Simulation summary

Crystal	Symmetry	Method	Enthalpy of formation [eV/atom]	lab value
KBaCoF6	F-43m	r²SCAN+U	-3.1	-
hexagonal thallium manganese oxide Tl3MnO4	No. 173	DFT (r2SCAN)	-1.2	-
cubic vanadium rhodium silicide V6RhSi	No. 200	r²SCAN+rVV10	-0.4	-
rhombohedral lanthanum ferroborate	No. 155	r²SCAN+U	-2.5	-
tetragonal Th2N2Te	No. 139	DFT (r2SCAN)	-2.1	-
CaLaMgSbO6	Pc	DFT (r2SCAN)	-2.9	-
tetragonal ErRh2B2C	No. 139	DFT (r2SCAN)	-0.7	-
orthorhombic scandium indium sulfide ScInS3	No. 36	vdW-DF-cx	-1.3	-
beta-magnesium molybdate	-	r²SCAN+rVV10	-2.5	formation enthalpy -341.2 kcal/mol (298 K, EMF)
hexagonal zinc indium sulfide Zn2In2S5	No. 186	r²SCAN+rVV10	-0.8	-
trigonal magnesium gallium telluride Mg2Ga2Te5	No. 164	rev-vdW-DF2	-0.5	-
orthorhombic Ti3GeO8	No. 21	r²SCAN+U+rVV10	-2.9	-
tetragonal Ni-Au-In compound NiAuIn4	No. 123	DFT (r2SCAN)	-0.3	-
monoclinic Ag2HgSiTe3S	No. 8	r²SCAN+rVV10	-0.2	-
orthorhombic titanium germanide Ti2Ge3	No. 64	DFT (r2SCAN)	-0.4	-
orthorhombic scandium magnesium nitride Sc2MgN	No. 59	DFT (r2SCAN)	-1.1	-
tetragonal Ti-W-In compound Ti2WIn	No. 123	DFT (r2SCAN)	-0.2	-
monoclinic scandium zirconium nitride Sc2Zr3N4	No. 12	DFT (r2SCAN)	-1.8	-
cubic V-Cr compound VCr	No. 221	revTPSS	-0.1	-
cubic strontium tungsten oxide SrW4O12	No. 229	r²SCAN+rVV10	-2.5	-
tetragonal strontium magnesium chloride SrMgCl4	No. 88	r²SCAN+rVV10	-2.5	-
monoclinic ZrGeSi	No. 15	DFT (r2SCAN)	-0.5	-
tetragonal calcium tantalum oxide Ca3Ta2O8	No. 88	DFT (r2SCAN)	-3.3	-
La4Cu	C2/m	DFT (r2SCAN)	0.0	-
Sc3Zr2N4	R-3m	DFT (r2SCAN)	-1.9	-
orthorhombic Li-Mg-Cd compound LiMgCd	No. 63	DFT (r2SCAN)	-0.2	-
hexagonal scandium indium selenide Sc2InSe	No. 194	DFT (r2SCAN)	-1.1	-
orthorhombic sodium copper oxide Na3CuO2	No. 72	DFT (r2SCAN)	-1.2	-
orthorhombic tin molybdenum oxide Sn2MoO6	No. 65	hybrid DFT (HSE06)	-1.7	-
MnP-type PdSi	Pnma	DFT (r2SCAN)	-0.5	formation enthalpy -57.8 kJ/mol
monoclinic BiGa2Al(BO3)4	No. 5	DFT (r2SCAN)	-2.4	-
hexagonal tungsten manganese silicide W2Mn3Si	No. 194	DFT (r2SCAN)	-0.1	-